Computed values

[DFT (r2SCAN)] bcc Mo Σ17(530)/[001] symmetric tilt GB with W solute atoms, 1.15 at/nm² of solute (remark: this method missed its lab check; the solute's site lies off the boundary plane): impurity segregation energy at its preferred segregation site, relative to its preferred site in bulk molybdenum (negative if bound) = 0.03 eV
[DFT (r2SCAN)] cubic Ni3 Si1 (space group Pm3̄m, #221), interstitial Ar diffusion, Ar kicks out a host Si in its rest configuration, highest-energy saddle point for 3D diffusion, 9×Ni and 4×Si around Ar, displaced host Ni: d_min(Ar-Ni) = 2.31 Å, d_min(Ar-Si) = 2.69 Å, off-center displacement of Ar from the vacancy at the nearest ideal Ni site = 0.08 Å
[DFT-PBEsol] β-phase Si₃N₄ (0001) surface with areal densities of 6.0 NH₂/nm² and 6.0 NH/nm², band of the symmetric N-C stretch of CH3 bonded to N (one mode per cell) at the reacting site after the step N-H* + Mo(NtBu)2(NMe2)2 → N-Mo(NtBu)2(NMe2)* + HNMe2, slab model with a cell area of 1.5 nm² (remark: not checked against measurements; the product may have lower forms; rough, from few k-points): infrared intensity per cell, sum of the two in-plane polarizations = 140 km/mol
[HSE06 ΔSCF] amorphous Al2O3 on amorphous InGa3Zn2O8, O atom (bonded to 1 H at 0.98 Å, 1 Ga at 1.91 Å and 1 Zn at 2.04 Å; bonded to the added H; 1.6 Å into the amorphous InGa3Zn2O8 from the interface) at Sn on Ga's site with added H (charge 0; 1.1 Å into the amorphous InGa3Zn2O8 from the interface) in a stack (remark: atoms' shifts narrowly missed their lab check; one small model of the interface): O 1s chemical shift relative to the same atom in the absence of the defect = 0.89 eV
[optB88-vdW//rev-vdW-DF2] the reaction PH3* → PH2* + H* on Al-terminated Ni2Al3(10-11) (remark: not checked against measurements): ΔE of reaction with adsorbates at infinite separation = -1.18 eV
[binary-encounter-Bethe (BEB) theory on G0W0 levels//ωB97X-D3(BJ)] gaseous YCl3(thf), name: trichloro(tetrahydrofuran)yttrium (remark: not checked against measurements): total ionisation cross section σ_ion for 100 eV electrons = 25.8 Å², total ionisation cross section σ_ion for 200 eV electrons = 20.2 Å², total ionisation cross section σ_ion for 500 eV electrons = 11.8 Å², total ionisation cross section σ_ion for 1000 eV electrons = 7.10 Å²
[optB86b-vdW on r2SCAN geometries] W2C (space group P-31m), dissolved Rh, rich limits set by the pure elements or spontaneous vacancies, ignoring other compounds (remark: not checked against measurements): Q_int (equilibrium, W-rich, from the most stable site) = 4.65 eV, Q_int (equilibrium, C-rich, from the most stable site) = 4.73 eV
[RPBE ΔSCF on r2SCAN+rVV10 geometries] bare TiN(100), surface Ti atom (bonded to 5 N, and to N of the adsorbate; 0.2 Å above the adsorbate-free surface's top heavy atom) beside the adsorbed product of the step Zr(NMe2)4 → Zr(NMe2)3* + NMe2*, coverage 0.86 per nm² (remark: its lab check passed, but had no case like this; the program warned about the relaxation's electronic state; its calibration, in a metal, may not carry over; the product may have lower forms): BE(Ti 2p3/2) relative to the Fermi edge with single-line experimental calibration = 455.19 eV
[hybrid DFT (HSE06)] interstitial H near the Si(001)/SiO₂ interface, bonded to 2 Si (charge +1) or 1 Si (charge -1), 0.5 Å into Si from interface 1 (remark: one site in one model; its depth differs with its charge; this method missed its lab check; includes rebonding): optical (vertical) transition level ε_opt(0→+1) above the valence band edge of Si = 0.05 eV, Franck-Condon relaxation energy in charge state +1 after the vertical transition from 0 = 0.74 eV, ΔQ (+1/0) = 8.4 amu^½ Å
[r2SCAN on HSE06 geometries] Al1 N1, Hf_Al-V_Al, charge -1, spin 1/2, about C1 symmetry, nucleus: N with 3 Al at 1.87 to 1.89 Å, with the most spin: ¹⁴N nuclear quadrupole coupling constant = 5.15 MHz, net spin within the atom's Voronoi cell = 0.783 electrons
[RPBE//rev-vdW-DF2] C adlayer on θ-CuAl₂(101) (Al/Cu termination), periodic surface cell of 1.41 square nanometres (remark: not checked against measurements; the surface itself rearranges): mean formation energy per adsorbate at 0.7 per nm², against CH₄(g) and H₂(g) = 2.52 eV
[r2SCAN+rVV10] α-cristobalite SiO₂(101) with a single-silanol density of 4.9 nm⁻², band of the Si-O stretch of O bonded to Hf and Si (mixed with the Hf-O stretch of O bonded to Hf and Si; one mode per cell) at the reacting site before the step O-Hf(NEtMe)(OH)2* + H2O → O-Hf(OH)3* + HNEtMe (earlier: Hf(NEtMe)4 binds at O-H and loses NEtMe as HNEtMe, then H2O replaces the grafted group's NEtMe with OH, releasing HNEtMe (twice)), slab model with a cell area of 1.6 nm² (remark: not checked against measurements): integrated IR absorption intensity per cell, polarised along the surface normal = 320 km/mol
[rev-vdW-DF2] solid Mg(C5Me5)(C2H12B2N)(thf) (C2H12B2N has SMILES [BH3-][N+]([BH3-])(C)C), P21/c molecular crystal with 4 formula units in the primitive unit cell: mass per unit volume = 1.080 g/cm^3, lattice constant along the unique axis = 14.960 Å, lowest Γ-point optical phonon wavenumber = 25 1/cm
[DFT (r2SCAN)] a-InGaZnO (In:Ga:Zn = 3:1:1), O atom (bonded to 2 In and 1 Zn; 2.79 Å from the defect) at an O vacancy holding one H (charge -1; as H on metal; the missing O was bonded to 3 In and 1 Ga; nearest metals Ga at 1.6 Å, In at 1.8 Å, In at 2.3 Å, In at 2.7 Å and In at 3.4 Å) (remark: not checked against measurements; a learned potential made the glass; metals trap two of the electrons, and in HSE06 such forms are almost never as stable as charge +1; without the cell's charged background, about 0.2 eV higher per unit of positive charge; with the core hole its sign may differ): O 1s binding energy shift without final-state effects, relative to the O average in the defect-free film = -0.04 eV, initial-state contribution to the O 1s binding energy shift, referenced to the same atom with no defect present = 0.14 eV
[DFT (r2SCAN)] amorphous-phase In₂O₃, O atom (bonded to 4 In; 3.76 Å from the defect) at interstitial H (charge -1; as a hydroxyl; nearest metals In at 2.6 Å, In at 2.7 Å, In at 2.7 Å, In at 2.8 Å and In at 2.9 Å) (remark: not checked against measurements; a learned potential made the glass; it may ionize in a larger cell; metals trap two of the electrons, and in HSE06 such forms are almost never as stable as charge +1; includes a lasting rearrangement of the glass; without the cell's charged background, about 0.2 eV higher per unit of positive charge; with the core hole its sign may differ): O 1s binding energy shift without final-state effects, relative to the O average in the defect-free film = -0.24 eV, initial-state contribution to the O 1s binding energy shift, referenced to the same atom with no defect present = -0.08 eV
[r2SCAN+rVV10] freestanding (0001)-oriented film of wurtzite AlN (P63mc, 7 cation layers thick), 2×2 cell, 3 pairs of OH⁻ (+ face) and H⁺ (− face), 1 Al → La per 33 Å² cell, dopants in the outermost cation plane at the + face (remark: this method missed its lab check; includes a lasting rearrangement of the host): segregation energy relative to the film center (negative if favorable) = -5.556 eV per La